PBE+D3 predicts that ordered Sr$_{0.25}$Ca$_{0.75}$O [Pm$\bar{3}$m] (remark: doubtful: it includes the strain energy of another functional's geometry) has a formation energy referenced to the Fm$\bar{3}$m phases of SrO and CaO of 42.02 meV per atom.